DFT results

When Rh on the Ge site in α-quartz GeO<sub>2</sub> (space group P3<sub>1</sub>21, no. 152) is calculated with HSE06, the d<sub>NN</sub>(Rh–O) at q = +4 is 1.83 angstrom, the distance of the Rh atom from the lattice site, charge +4 is 1.91 angstrom, the d<sub>NN</sub>(Rh–O) at q = +2 is 1.65 angstrom, the distance of the Rh atom from the lattice site, charge +2 is 0.25 angstrom, the d<sub>NN</sub>(Rh–O) at q = +1 is 1.77 angstrom and the distance of the Rh atom from the lattice site, charge +1 is 0.32 angstrom.
We ran r2SCAN on Rh on Dy's site in Dy2O3 (space group Ia-3) (on the 8a site with 6 O neighbours at a mean 2.28 Å) and found that its d<sub>NN</sub>(Rh–O) at q = +3 is 1.98 angstrom, its distance of the Rh atom from the lattice site, charge +3 is 0.00 angstrom, its d<sub>NN</sub>(Rh–O) at q = -3 is 2.04 angstrom, its distance of the Rh atom from the lattice site, charge -3 is 1.26 angstrom, its d<sub>NN</sub>(Rh–O) at q = -4 is 2.08 angstrom and its distance of the Rh atom from the lattice site, charge -4 is 1.37 angstrom.
When Rh on the Ti site in rhombohedral TiBaO<sub>3</sub> is calculated with DD-RSH-CAM, the d<sub>NN</sub>(Rh–O) at q = -1 is 2.06 angstrom, the distance of the Rh atom from the lattice site, charge -1 is 0.15 angstrom, the d<sub>NN</sub>(Rh–O) at q = -2 is 2.11 angstrom, the distance of the Rh atom from the lattice site, charge -2 is 0.15 angstrom, the d<sub>NN</sub>(Rh–O) at q = -3 is 2.26 angstrom and the distance of the Rh atom from the lattice site, charge -3 is 0.15 angstrom.